DFT results

## La0.5Bi0.5Al0.5Sc0.5O3/SrTiO3 heterojunction, strained to La0.5Bi0.5Al0.5Sc0.5O3 (001)
a dielectric-dependent hybrid + SOC results
hole barrier from the first layer into the second layer: 0.468 eV
calculated energy gap of the first layer: 3.711 eV
calculated energy gap of the second layer: 3.442 eV

## RbSmS2 (10-11)/PrSF (001) interface
r²SCAN+rVV10 results
work of separation W_sep: 0.42 J/m^2
minimum interfacial distance: 2.90 Å
interface dipole: -1.75 eV

## trigonal SiO2 (10-10) deposited on Si2N2O (110)
r²SCAN+rVV10 with HSE06 band edges results
hole barrier from the film into the substrate: -1.24 eV
electron barrier from the substrate into the film: -0.03 eV

## Nb3Pb on CdZnTe2 (001)
DFT (r2SCAN) results
specific interface energy γ_i: 0.50 J/m^2

## Cr3C2 (001)/Ti2GaC (0001) interface
r²SCAN+rVV10 results
work of separation W_sep: 4.90 J/m^2
minimum interfacial distance: 2.23 Å
contact potential difference Φ(film) − Φ(substrate): 0.16 eV

## VRh on c-BN (001)
DFT (r2SCAN) results
specific interface energy γ_i: 3.36 J/m^2

## Fe3Pt on GaN(000-1)
r²SCAN with HSE06 band edges results
remark: this method failed its lab check
Schottky barrier to the conduction band: 1.61 eV
Schottky barrier to the valence band: 1.55 eV

## corundum-type In2O3 (0001) with a Mo (110) overlayer
r²SCAN+rVV10 results
remark: this method failed a lab check: a work of adhesion's change between two substrates
work of separation W_sep: 1.89 J/m^2
adhesion work (no more than twice the surface energy of the metal): 1.89 J/m^2
angle of contact: 116 °

## ZnO (0001)A/Ag2SiS3 (10-1) interface
r²SCAN+rVV10 results
work of separation W_sep: 0.73 J/m^2
minimum interfacial distance: 1.63 Å
interface dipole: -0.57 eV

## monolayer HfS2 supported on Rh (110)
r²SCAN+rVV10 with HSE06 band edges results
remark: the sheet didn't stay whole; this method failed a lab check: a barrier's change between two contacts, against spectra
Schottky barrier to the conduction band: 0.588 eV
Schottky barrier to the valence band: 1.465 eV

## LiF (001) with an Ir (111) overlayer
r²SCAN+rVV10 results
remark: this method failed a lab check: a work of adhesion's change between two substrates
work of separation W_sep: 0.43 J/m^2
adhesion work (no more than twice the surface energy of the metal): 0.43 J/m^2
angle of contact: 149 °

## amorphous HfO2 with a Co3Ru overlayer
r²SCAN with HSE06 band edges results
remark: a learned potential made the glass; doubtful
Schottky barrier to the valence band: 3.569 eV

## ZrNi on GaN (10-10)
DFT (r2SCAN) results
specific interface energy γ_i: 0.02 J/m^2

## AgAlSe2 (101) deposited on CdGeAs2 (101), lattice match 2
hybrid DFT (HSE06) results
remark: this method missed its lab check
hole barrier from the film into the substrate: -1.50 eV
electron barrier from the substrate into the film: 0.35 eV

## vertical Mo0.25W0.75Se2/WS2 heterostructure of monolayers
HSE06 with r²SCAN's spin-orbit shift results
calculated energy gap of the bottom layer: 2.044 eV
calculated energy gap of the top layer: 1.741 eV

## CdSnAs2 (110) deposited on cubic CuI (110)
r²SCAN+rVV10 with dielectric-dependent hybrid r²SCAN band edges results
remark: not checked against measurements
hole barrier from the film into the substrate: 0.47 eV
electron barrier from the substrate into the film: -2.28 eV